Calculated properties

When Sn2SrGe2 (#164) is calculated with GGA-PBEsol, the lowest optical phonon at the zone centre (negative if imaginary) is 72.22 cm⁻¹.
We ran HSE on CdZnSi2As4 (#82) and found that its formation energy is -0.2 eV/atom.
When SnHf8 (#139) is calculated with GGA-PBEsol, the elastic constant C33 is 149.2 GPa, the elastic constant C44 is 84.27 GPa, the Poisson's ratio (Hill average) is 0.305, the longitudinal speed of sound in a polycrystal is 3.640 km/s, the transverse speed of sound in a polycrystal is 1.929 km/s and the elastic Debye temperature is 231.4 K.
We ran r2SCAN+rVV10 on WMoO4F4 (#12) and found that its calculated band gap is 3.1 eV.
We ran GGA-PBEsol on Ga2Zn2AuMg11 (#1) (long dopant–dopant distance) (remark: doubtful: the cell, or its vacuum, may be too small for this result) and found that its interaction energy of the pair (negative for attraction) is -0.106 eV.
We ran GGA-PBEsol on the (10-11) face of W3Ta2 (#166) (film thickness 15.0 Å) and found that its density of states within about 0.2 eV of the Fermi level is 0.646 states/eV per atom.
We ran PBEsol+DMFT on PdTl2Br4 (#123) and found that its largest lasting moment of a d shell in the paramagnet is 0.000 μB and its largest instantaneous moment of a d shell is 0.798 μB.
When neutral S on the Se site (S_Se) in Hf3S4Se2 (#157) (27 atoms per supercell) is calculated with rev-vdW-DF2, the calculated widest gap near the Fermi level is 0.968 eV and the calculated gap between filled and empty levels is 0.968 eV.
When SbAsTe3 (#62) is calculated with r2SCAN+D3(BJ), the hole mass (harmonic mean over directions) is 0.265 m_e.
When a neutral Zn monovacancy (V_Zn) (site 2 of 5) in Zn5Cd2MgO8 (#6) (32 atoms per supercell) is calculated with GGA-PBEsol (remark: doubtful: the moment doesn't fit the electron count, so bands are partly filled on this k-mesh), the net spin moment of the cell is 1.709 μB and the largest spin moment on one atom is 0.285 μB.
We ran r²SCAN on the (110) surface of W3RuIr2 (P4/mmm) (7.8 Å film) and found that its density of states within about 0.2 eV of the Fermi level is 0.967 states/eV per atom.
We ran HSE on Ni6SnGeSe8 (Imm2) (remark: doubtful: it includes the strain energy of another functional's geometry) and found that its energy of mixing from Ni3GeSe4 and Ni3SnSe4 in the Amm2 structure is 0.973 meV/atom.
We ran MACE-MPA-0 (machine-learned potential) on the (11-20) face of SnZnBa (#194) (film thickness 9.3 Å) and found that its surface energy is 0.6 J/m2.
When Al5CuCo (#160) is calculated with GGA-PBEsol, the calculated band gap is 0.0 eV.
We ran GGA-PBEsol on the (100) face of Co2CaSb2 (#139) (film thickness 8.5 Å) and found that its density of states within about 0.2 eV of the Fermi level is 0.883 states/eV per atom, its spin polarisation near the Fermi level is -30.79 % and its largest spin moment on one atom is 1.126 μB.
When CaYAgS3 (P21/m) is calculated with GGA-PBEsol, the volume is 21 Å³/atom.